Cs2CuP [#63] | r2SCAN+rVV10 | E_hull: 0.0 meV/atom | E_coh per atom: 2.73 eV per atom | density ρ: 4.70 g/cc
C14H13BClF2N3O [P-1] | r2SCAN+rVV10 | EFG Vzz (B): -0.23 ×10²¹ V/m² | B quadrupolar asymmetry parameter ηQ: 0.29 | abs(CQ) for B: 0.224 MHz | highest B NQR frequency: 0.114 MHz | EFG Vzz (O): 14.0 ×10²¹ V/m² | O quadrupolar asymmetry parameter ηQ: 0.33
La5AgSi2 [#140] | DFT-r2SCAN | electronic density of states at the Fermi level N(EF): 0.93 per eV per atom
ScCo6Ge6 [Imm2] | DFT-r2SCAN | V/N: 13 Å^3/atom
TeSeO [P21/m] | r2SCAN+rVV10 | average Te Bader charge: 1.67 e | average Se Bader charge: -0.52 e | average O Bader charge: -1.15 e
Rb2LiRuCl6 [P-3m1] | r2SCAN+rVV10 | magnetization M: 0.0 μ_B/atom
USe2Cl [Cmcm] | r2SCAN+rVV10 | ΔHf: -1.5 eV per atom
Li2Fe(SO4)2 [P21/c] | r2SCAN+U | bandgap pressure coefficient αP: 8.0 meV/GPa | calculated slope of Eg versus the natural logarithm of volume: -0.39 eV | calculated derivative of the smallest direct gap with respect to ln V: -0.31 eV | normalized volume derivative of the magnetic moment, (V/M)(dM/dV): 0.00 | B: 48.4 GPa
SrMg2ZnIn4 [R-3m] | DFT-r2SCAN | spectral width of the indefinite-permittivity range: 0.00 eV | interband ε2 averaged over 800–2500 nm: 77
SrLa2RhO6 [#14] | DFT-r2SCAN | elastic constant C46: -10.3 GPa
La2TiPd3Ge4 [#115] | DFT-r2SCAN | 5d orbital population per La atom (occupied states): 2.1 | occupied La 5d band center relative to the Fermi level: -2.50 eV | 4f orbital population per La atom (occupied states): 0.2 | occupied La 4f band center relative to the Fermi level: -1.66 eV | 3d orbital population per Ti atom (occupied states): 2.8 | occupied Ti 3d band center relative to the Fermi level: -1.44 eV
AlMoBr7 [#7] | r2SCAN+U+rVV10 | Curie temperature TC: 14 K | mean-field transition temperature TMF: 23 K | Curie-Weiss temperature θCW: 23 K | magnon bandwidth W: 11 meV | spin stiffness D: 31 meV Å² | Aex: 0.08 pJ/m